PH3 adsorbed on the Al-terminated RuAl(100) surface was studied in rev-vdW-DF2, where its d(P_ads–Ru_surf), shortest equals 2.51 Å, its d(P_ads–Al_surf), shortest equals 2.52 Å, its d(H_ads–Al_surf), shortest equals 1.74 Å and its r_max(P–H), adsorbate-internal bonds equals 1.71 Å. The reaction O-H* + InMe3 → O-InMe2* + CH4 (first ligand exchange) on hydroxylated (0001) surface of wurtzite-type ZnO, bearing 5.6 bridging OH groups per square nanometre (1.08 nm² supercell) was studied in r2SCAN+rVV10 (remark: the polar slab has an unscreened field), where its R(H-C) in the transition-state geometry, new bond equals 1.63 Å, its R(In-O) in the transition-state geometry, new bond equals 2.28 Å, its TS bond length of the O–H bond that is cleaved equals 1.07 Å, its TS bond length of the In–C bond that is cleaved equals 2.60 Å and its lower bound on the imaginary mode frequency at the first-order saddle point equals 258 cm-1. Within HSE06 ΔSCF on r2SCAN geometries, an O atom (neighbours In at 2.12 Å (which has 6 O), In at 2.14 Å (6 O), In at 2.18 Å (5 O), In at 2.28 Å (4 O); 3.66 Å from the defect) at an O vacancy (charge 0; the missing O was bonded to 3 In; nearest metals In at 1.7 Å, In at 2.0 Å, In at 2.6 Å, Zn at 3.3 Å and In at 3.6 Å) in amorphous In-Ga-Zn oxide (In:Ga:Zn = 3:1:1) (remark: not checked against measurements; a learned potential made the glass) is found to have an O 1s chemical shift in binding energy, referenced to the average of all O sites in the defect-free film of -0.42 eV. TiF4 on bare CoSi2(111) terminated by a Si-Co-Si trilayer (adsorbed without dissociation, 0.91/nm²) was studied in r2SCAN+rVV10, where its net atoms-in-molecules (Bader) charge on the adsorbate equals -0.86 e and its ΔΦ_ads equals 0.09 eV.